Simulation summary

hexagonal rhenium (Re) [P63/mmc, no. 194], Ta diffusion by exchange with a vacancy, Re-site substitutional–vacancy pair, vacancy also on the Re site | DFT-r2SCAN | Bader charge of Ta (at the transition state) 1.20 e | magnetic moment of Ta (at the transition state) 0.0 μB | relaxation volume (at the transition state) 0.2 Å³ | shortest Ta-Re distance (at the transition state) 2.71 Å
clean Si(100)-p(2×2) with buckled dimers, Ta atom (in C8H24N4Ta; bonded to 4 N, and to Si of the surface) of reacted Ta(NMe2)5 (split into C6H18N3Ta (on Si) and 2 × C2H6N (on Si)), coverage 0.85 × 10¹⁴ cm⁻² | r²SCAN on r²SCAN+rVV10 geometries (remark: other products may be lower) | Bader charge of Ta (ground state) 2.13 e
tetragonal molybdenum disilicide (MoSi2) [I4/mmm, no. 139], Ta diffusion by exchange with a vacancy, Mo-site substitutional–vacancy pair, vacancy also on the Mo site | DFT-r2SCAN (remark: a structure wasn't relaxed in its final electronic state) | Bader charge of Ta (in the lowest state) 0.81 e | magnetic moment of Ta (in the lowest state) 0.0 μB | relaxation volume (in the lowest state) 0.1 Å³ | shortest Ta-Si distance (in the lowest state) 2.61 Å | shortest Ta-Mo distance (in the lowest state) 3.21 Å
bare Ta(110), surface Ta atom (bonded to H and 10 Ta, and to O of the adsorbate; level with the adsorbate-free surface's top heavy atom) beside reacted H2O (split into OH (on Ta) and H (on Ta)), coverage 0.81 per nm² | r²SCAN on r²SCAN+rVV10 geometries (remark: other products may be lower) | Bader charge of Ta (ground state) 0.37 e | Bader charge of Ta (with the core hole, counting its charge) -0.32 e
orthorhombic titanium disilicide (TiSi2) [Fddd, no. 70], diffusion of interstitial Ta, lattice constants ordered as a < b < c | DFT-r2SCAN | Bader charge of Ta (in the lowest state) 0.74 e | magnetic moment of Ta (in the lowest state) 0.0 μB | relaxation volume (in the lowest state) 24.7 Å³ | shortest Ta-Si distance (in the lowest state) 2.55 Å | shortest Ta-Ti distance (in the lowest state) 2.56 Å
tetragonal tungsten disilicide (WSi2) [I4/mmm, no. 139], Ta diffusion by exchange with a vacancy, W-site substitutional–vacancy pair, vacancy also on the W site | DFT-r2SCAN (remark: a structure wasn't relaxed in its final electronic state) | Bader charge of Ta (at the transition state) 0.83 e | magnetic moment of Ta (at the transition state) 0.0 μB | relaxation volume (at the transition state) 9.9 Å³ | shortest Ta-Si distance (at the transition state) 2.58 Å | shortest Ta-W distance (at the transition state) 3.19 Å
clean RuAl(110) surface, Ta atom (bonded to 5 N, and to 2 Al of the surface) of intact adsorbed Ta(NMe2)5, coverage 1.00 × 10¹⁴ cm⁻² | r²SCAN on r²SCAN+rVV10 geometries (remark: at best metastable, as a reacted form is lower) | Bader charge of Ta (ground state) 2.34 e | Bader charge of Ta (with the core hole, counting its charge) 1.85 e | adsorbate's gain of Bader electrons with the core hole (which overstates the charge transfer) 1.09
cubic copper (Cu) [Fm-3m, no. 225], Ta on Cu's site at the coherent twin boundary on (111) | DFT-r2SCAN | Bader charge of Ta (on the site nearest the fault plane) 1.19 e | distance from Ta to its nearest atom (on the site nearest the fault plane) 2.582 Å | Bader charge of Ta (far from the fault) 1.18 e | distance from Ta to its nearest atom (far from the fault) 2.582 Å | relaxation volume (far from the fault) 8.0 Å³
amorphous SiO2 with 4.1 OH groups/nm², Ta atom (in Cl2Ta; bonded to 2 Cl, and to 3 O of the surface) of the adsorbed product of the step O-H* + (O)2TaCl3* → (O)3TaCl2* + HCl (earlier: TaCl5 binds at O-H and loses Cl as HCl, then the grafted group loses Cl as HCl to another O-H), coverage 0.69 × 10¹⁴ cm⁻² | r²SCAN on r²SCAN+rVV10 geometries (remark: one small patch, and a learned potential made the glass; the surface is metastable, as it has a lower form; the product may have lower forms) | Bader charge of Ta (ground state) 2.78 e | Bader charge of Ta (with the core hole, counting its charge) 2.60 e | adsorbate's gain of Bader electrons with the core hole (which overstates the charge transfer) 0.69
distorted, bare (100) slab of cubic TaN, surface Ta atom (bonded to 5 N, and to Cl of the adsorbate; 0.6 Å below the adsorbate-free surface's top heavy atom) beside reacted Cl2 (split into 2 × Cl (on Ta)), coverage 0.65 × 10¹⁴ cm⁻² | r²SCAN on r²SCAN+rVV10 geometries (remark: the thin slab distorts; the surface is metastable, as it has a lower form; other products may be lower) | Bader charge of Ta (ground state) 1.83 e | Bader charge of Ta (with the core hole, counting its charge) 1.31 e
cubic zirconium nitride (ZrN) [Fm-3m, no. 225], point defect Ta_i | DFT-r2SCAN | Bader charge of Ta 0.80 e | magnetic moment of Ta 0.0 μB | relaxation volume 27.7 Å³ | shortest Ta-N distance 2.03 Å | shortest Ta-Zr distance 2.30 Å
gaseous tantalum pentafluoride (TaF5), Ta atom (bonded to 5 F), single molecule in vacuum | r²SCAN on r²SCAN+rVV10 geometries | Bader charge of Ta (ground state) 3.10 e | Bader charge of Ta (with the core hole, counting its charge) 3.12 e
Ta (single atom) / free-standing pristine 1L 1T-TiS2, relaxed adsorption geometry | r²SCAN+rVV10 | Bader charge of Ta 1.41 e | shortest Ta-S distance 2.27 Å | shortest Ta-Ti distance 2.91 Å
one Ta atom on free-standing monolayer h-BN with a single B vacancy, where it lands | r²SCAN+rVV10 | Bader charge of Ta 1.60 e | Hirshfeld moment of Ta 1.71 μB | net spin moment 2 μB | shortest Ta-N distance 1.94 Å